compound  space group  system  method  remark  formation energy E_f [eV]
CaNi4Sb2  P42/mnm, #136  neutral hydrogen interstitial defect, 28-atom host supercell, chemical potentials taken from the elemental phases  SOGGA11  doubtful: it includes the strain energy of another functional's geometry  0.11
Zr3IrCoNiAl3  P3, #143  neutral iridium-on-zirconium antisite defect, 27-atom host supercell, chemical potentials taken from the elemental phases  LDA  doubtful: it includes the strain energy of another functional's geometry  1.73
Pd2AuSn4  R-3m, #166  neutral tin-on-gold antisite defect, 28-atom host supercell, chemical potentials taken from the elemental phases  rev-vdW-DF2  doubtful: it includes the strain energy of another functional's geometry  0.94
La2FeZnO6  R-3, #148  neutral vacancy on the oxygen sublattice, 40-atom host supercell, chemical potentials taken from the elemental phases  r²SCAN+rVV10  -  2.62
Nb2WMoSi8  Cmm2, #35  neutral vacancy on the silicon sublattice (next to 4 Nb, 5 Si and 1 W), 36-atom host supercell, chemical potentials taken from the elemental phases  HSE06  doubtful: it includes the strain energy of another functional's geometry  3.42
RbNaSe  P4/nmm, #129  neutral oxygen interstitial defect, 24-atom host supercell, chemical potentials taken from the elemental phases  MACE-MPA-0 (machine-learned potential)  -  -1.17
Ni6In2SnSb  Pmm2, #25  neutral vacancy on the indium sublattice (site 1 of 2), 30-atom host supercell, chemical potentials taken from the elemental phases  HSE06  doubtful: it includes the strain energy of another functional's geometry  3.14
ScIn4GaN6  Cm, #8  neutral vacancy on the indium sublattice (site 3 of 4), 36-atom host supercell, chemical potentials taken from the elemental phases  PET-OMat-S (machine-learned potential)  -  6.11
Zr2TiS6  P-3m1, #164  neutral vacancy on the zirconium sublattice, 36-atom host supercell, chemical potentials taken from the elemental phases  r2SCAN  doubtful: it includes the strain energy of another functional's geometry  9.95
Ti3Pt2PdZnIn2  Amm2, #38  neutral vacancy on the platinum sublattice, 27-atom host supercell, chemical potentials taken from the elemental phases  PET-OMat-S (machine-learned potential)  doubtful: it relaxed to a cell whose proportions differ from the given one's by over 8%  2.79
MgHfFe4  F-43m, #216  neutral hafnium-on-magnesium antisite defect, 24-atom host supercell, chemical potentials taken from the elemental phases  r2SCAN  doubtful  -1.43
Ta7Mo  Im-3m, #229  neutral vacancy on the tantalum sublattice (next to 8 Ta), 32-atom simulation cell, Ta-rich chemical potentials  PBEsol  -  2.98
TiAgAl3  R3m, #160  neutral aluminum-on-titanium antisite defect, 35-atom host supercell, chemical potentials taken from the elemental phases  PBEsol  -  -0.18
In2Ga2P3As  Pm, #6  neutral phosphorus-on-arsenic antisite defect (next to 1 Ga and 3 In), 32-atom host supercell, chemical potentials taken from the elemental phases  PBEsol+D3(BJ)  doubtful: it includes the strain energy of another functional's geometry  -0.10
Y2GeCl2  R-3m, #166  neutral hydrogen interstitial defect, 35-atom host supercell, chemical potentials taken from the elemental phases  N12  doubtful: it includes the strain energy of another functional's geometry  0.32
Ga6N2P3As  P3m1  neutral Ga vacancy (next to 3 N and 1 P), 48-atom cell, from the pure elements  r²SCAN+D4  doubtful  3.92
Sb6SSe3Te5  P1  neutral Te interstitial, 30-atom cell, from the pure elements  r²SCAN+rVV10  doubtful: it includes the strain energy of another functional's geometry  1.56
Al6PAs5  C2, #5  neutral vacancy on the arsenic sublattice (site 3 of 3), 48-atom host supercell, chemical potentials taken from the elemental phases  r2SCAN  -  4.46
Zr6AlTe2  P31m, #157  neutral tellurium interstitial, 27-atom host supercell, chemical potentials taken from the elemental phases  r2SCAN  -  3.23
CaYPt2  P4/mmm  neutral Y-on-Pt antisite, 32-atom cell, from the pure elements  r2SCAN  doubtful  3.06
Au2In3Sn  P-4m2  neutral In vacancy (site 1 of 3), 24-atom cell, from the pure elements  HSE06  doubtful: it includes the strain energy of another functional's geometry  0.69
D03-ordered triiron aluminide  -  neutral oxygen interstitial defect, 32-atom simulation cell, Al-rich chemical potentials  r²SCAN+rVV10  doubtful: it includes the strain energy of another functional's geometry  -1.61
CdZn2O3  P21, #4  neutral oxygen interstitial, 24-atom host supercell, chemical potentials taken from the elemental phases  PBEsol  -  1.48
Ba2MnPt3Sn4  P-4m2  neutral Sn vacancy (site 1 of 3), 30-atom cell, from the pure elements  r2SCAN  -  2.04
LiPdH  P4/mmm  neutral O interstitial, 48-atom cell, from the pure elements  LDA  doubtful: it includes the strain energy of another functional's geometry  -2.72
Zr3PdCu2Al3  P31m, #157  neutral zirconium-on-aluminum antisite defect, 27-atom host supercell, chemical potentials taken from the elemental phases  optB88-vdW  doubtful: it includes the strain energy of another functional's geometry  2.14
Y2Ir3Zn  R-3m, #166  neutral vacancy on the iridium sublattice, 24-atom host supercell, chemical potentials taken from the elemental phases  MACE-MPA-0 (machine-learned potential)  -  2.26
Zr2VCN2  P3m1, #156  neutral vacancy on the nitrogen sublattice (next to 6 Zr), 24-atom host supercell, chemical potentials taken from the elemental phases  PBEsol  -  3.57
ordered Sn0.4375Ge0.375Si0.1875  Pm, #6  neutral vacancy on the germanium sublattice (site 4 of 6), 32-atom host supercell, chemical potentials taken from the elemental phases  BEEF-vdW  doubtful: it includes the strain energy of another functional's geometry  -0.07
Ca6VO8  I4/mmm, #139  neutral vacancy on the oxygen sublattice (5-fold site), 30-atom host supercell, chemical potentials taken from the elemental phases  WC  doubtful: it includes the strain energy of another functional's geometry  6.14
In5AlN2As4  P3m1, #156  neutral vacancy on the indium sublattice (site 4 of 5), 36-atom host supercell, chemical potentials taken from the elemental phases  PET-OMAD-S (machine-learned potential)  -  1.56
MgCuIn4  I4/mcm  neutral In vacancy, 24-atom cell, from the pure elements  mBEEF  doubtful: it includes the strain energy of another functional's geometry  0.61